Calculated properties

When O₉W₂Y₂ (P2₁/c, #14) is calculated with HSE06, the formation energy per atom is -2.81 eV/atom.
When Y5Bi4Se (I4/m) is calculated with r2SCAN+rVV10, the formation energy per atom is -1.31 eV/atom.
When Cl₃SeW (C2/m, #12) is calculated with HSE06, the formation energy per atom is -0.82 eV/atom.
When cobaltite (cobalt sulfarsenide) is calculated with r2SCAN+rVV10, the formation energy per atom is -0.52 eV/atom.
When CsCl-type CoSc is calculated with r²SCAN, the formation energy per atom is -0.30 eV/atom.
When CeThN2 (R-3m) is calculated with r²SCAN, the formation energy per atom is -1.73 eV/atom.
We ran HSE06 on MgCdSi2As4 (I-4) and found that its formation energy per atom is -0.29 eV/atom.
We ran r²SCAN on CaCu₆La₂ (P6/mmm, #191) and found that its formation energy per atom is -0.15 eV/atom.
When ordered InTe₀.₅Se₀.₅ (P6̄m2, #187) is calculated with HSEsol, the formation energy per atom is -0.51 eV/atom.
When bismuth scandate (BiScO₃) (R3c, #161) is calculated with HSE06, the formation energy per atom is -2.39 eV/atom.
When MgWO4 (P2/c) is measured, the formation enthalpy is -345.2 kcal/mol (298 K). When wolframite-type magnesium tungstate is calculated with HSE06, the formation energy per atom is -2.45 eV/atom.
When ordered CdSn₀.₅Si₀.₅As₂ (I4̄, #82) is calculated with r2SCAN+rVV10, the formation energy per atom is -0.18 eV/atom.
When dihafnium nitride (Hf₂N) (P4₂/mnm, #136) is calculated with r²SCAN, the formation energy per atom is -1.35 eV/atom.
When BiI₅Sr₄ (C2/m, #12) is calculated with r2SCAN+rVV10, the formation energy per atom is -1.76 eV/atom.
When BaCu₄S₄ (I4/m, #87) is calculated with r2SCAN+rVV10, the formation energy per atom is -0.77 eV/atom.
When Ca₃₀FeO₃₂V (P4/mmm, #123) is calculated with r2SCAN+U, the formation energy per atom is -3.19 eV/atom.
When Pt₃Te₈ (R3̄, #148) is calculated with r2SCAN+rVV10, the formation energy per atom is -0.27 eV/atom.
We ran r²SCAN on nickel germanide (NiGe) (P2₁3, #198) and found that its formation energy per atom is -0.08 eV/atom.
When CSc₂Tl (P6₃/mmc, #194) is calculated with r2SCAN+rVV10, the formation energy per atom is -0.66 eV/atom.
When MoRu₃ (P6₃/mmc, #194) is calculated with r²SCAN, the formation energy per atom is -0.05 eV/atom.
When Th4Ni2C5 (Pmmm) is calculated with r²SCAN, the formation energy per atom is -0.38 eV/atom.
When LaZnSbO (P4/nmm) is calculated with r²SCAN, the formation energy per atom is -1.93 eV/atom.
We ran r2SCAN+rVV10 on ErI₆KNa₂ (C2, #5) and found that its formation energy per atom is -1.54 eV/atom.
When rhodium ditelluride (RhTe₂) (Pa3̄, #205) is calculated with r²SCAN, the formation energy per atom is -0.43 eV/atom.
When KNaO (P4/nmm) is calculated with r²SCAN, the formation energy per atom is -1.28 eV/atom.
As measured, K2CrO4 (Pnma) has a formation enthalpy of -1403.7 kJ/mol (298 K). We ran r2SCAN+U on β-potassium chromate (NM calculation) and found that its formation energy per atom is -2.08 eV/atom.
When CoMgZn (P4̄m2, #115) is calculated with r²SCAN, the formation energy per atom is -0.08 eV/atom.
We ran r²SCAN on Pt3Au2 (R-3m) and found that its formation energy per atom is 0.03 eV/atom.
We ran PBEsol on ordered TiSb₀.₅P₀.₅ (P6₃/mmc, #194) and found that its formation energy per atom is -0.99 eV/atom.
When SSiTe (Ima2, #46) is calculated with HSE06+D3, the formation energy per atom is -0.34 eV/atom.
When BaS₄Sn₃ (Pm, #6) is calculated with r2SCAN+rVV10, the formation energy per atom is -1.00 eV/atom.
We ran r2SCAN+rVV10 on Fe₆Ga (R3̄m, #166) and found that its formation energy per atom is -0.08 eV/atom.